An O atom (bonded to 1 In and 2 Ga; 3.41 Å from the defect) at an O vacancy holding one H (charge +1; as H on metal; the missing O was bonded to 1 In and 2 Zn; nearest metals Zn at 2.0 Å, In at 2.1 Å, Zn at 2.3 Å, Ga at 2.8 Å and Ga at 3.0 Å) in InGaZnO4 in the amorphous phase was studied in HSE06 on r²SCAN geometries (remark: such values missed their lab check; a learned potential made the glass), where its quadrupole coupling C_Q of ¹⁷O equals 5.73 MHz.
the aqueous cleavage of the Si-O bond of Si(OH)F2-OSiH3 (a cluster model of SiO2) by water (helped by NH4⁺) (3 additional explicit water molecules, 1 M etchant, associative pathway, not the lowest path found) was studied in ωB97M-V/SMD//B3LYP-D4 (remark: this method missed its lab check), where its Gibbs energy barrier at 25 °C (largest rise from the reactants or any minimum reached first) equals 50.9 kJ/mol.